Crystal & System & Method & Remark & Result \\
\hline
vapor-phase oxidative addition (OA) step IrCl(CO)₂ + SiH₄ → IrH(SiH₃)Cl(CO)₂ & - & PW6B95-D3(BJ)//ωB97X-D3(BJ) & the same calculation in ωB97M-V missed its lab check on transition metals' reaction enthalpies & ΔrH(298 K) -103.4 kJ mol⁻¹ \\
gas-phase reaction CH3NCH2 → CH2NCH2 + H & - & r²SCAN-D4//PBE0-D3(BJ) & not checked against measurements & ΔrH(298 K) 339.8 kJ mol⁻¹ \\
gas-phase reaction Ni(EtCp)2 → Ni(cyclo[C(CH2)CHCHCHCH])(EtCp) + CH3 & - & ωB97M-V//PBE0-D3(BJ) & not checked against measurements & ΔrH(298 K) 304.5 kJ mol⁻¹ \\
gas-phase reaction BH2Br → BHBr + H & - & ωB97M(2)//PBE0-D3(BJ) & not checked against measurements & ΔrH(298 K) 437.8 kJ mol⁻¹ \\
gas-phase reaction Al(Me-amd)I2 → Al(CH3)I2 + CH3NCNCH3 & Me-amd: N,N'-dimethylacetamidinate & ωB97M-V//PBE0-D3(BJ) & not checked against measurements & ΔrH(298 K) 282.9 kJ mol⁻¹ \\
gas-phase insertion MoH2Cp2 + SiCl2 → MoH(SiHCl2)Cp2 & - & r²SCAN-D4//ωB97X-D3(BJ) & the same calculation in ωB97M-V missed its lab check on transition metals' reaction enthalpies & ΔrH(298 K) -218.5 kJ mol⁻¹ \\
the gas-phase ligand exchange NbF5 + AlCl3 → NbClF4 + AlCl2F & - & ωB97M-V//ωB97X-D3(BJ) & not checked against measurements & ΔrH(298 K) 7.5 kJ mol⁻¹; molar Gibbs energy change on reaction at 100 °C and a pressure of 1 bar 1.3 kJ mol⁻¹; molar Gibbs energy change on reaction at 200 °C and a pressure of 1 bar -0.3 kJ mol⁻¹; molar Gibbs energy change on reaction at 300 °C and a pressure of 1 bar -1.8 kJ mol⁻¹; molar Gibbs energy change on reaction at 400 °C and a pressure of 1 bar -3.4 kJ mol⁻¹ \\
gas-phase reaction Al(CH3CH(CH2)CH3)3 → Al(CH3CH(CH2)CH3)2 + CH3CH(CH2)CH3 & - & PBE0-D3(BJ) & not checked against measurements & ΔrH(298 K) 314.0 kJ mol⁻¹; ΔrS at 298 K, 1 bar 218 J/(mol K) \\
gas-phase reaction GaCl2(NEt2) → GaHCl2 + EtN=CHMe & - & ωB97M(2)//PBE0-D3(BJ) & not checked against measurements & ΔH_rxn at 298 K 114.4 kJ mol⁻¹ \\
gas-phase reaction cyclo[C(CH3)CH2CH2CH2CH2CH] → cyclo[C(CH3)CCHCH2CH2CH2] + H2 & - & CCSD(T)//PBE0-D3(BJ) & not checked against measurements & ΔrH(298 K) 284.1 kJ mol⁻¹ \\
gas-phase ligand exchange AlH(CH3)2 + AlH(CH3)2 → AlH2(CH3) + Al(CH3)3 & - & CCSD(T)//ωB97X-D3(BJ) & not checked against measurements & ΔrH(298 K) 0.1 kJ mol⁻¹ \\
gas-phase ligand-exchange reaction AlF₃ + Al(CH₃)₃ → Al(CH₃)F₂ + Al(CH₃)₂F & - & CCSD(T)//ωB97X-D3(BJ) & not checked against measurements & ΔrH(298 K) -34.2 kJ mol⁻¹ \\